DFT results

1. single silver atom on the TiN(111) surface capped by a full NH monolayer at the lattice sites of the next nitrogen layer: r2SCAN+rVV10 (remark: an idealized termination) closest H separation at the energetically most favourable adsorption site 2.35 Å, Δz from the clean surface's topmost atom, at the most stable binding site 1.79 Å, Bader charge at the most stable site -0.28 e, absolute Hirshfeld spin moment of the adatom at its most stable site 0.00 μB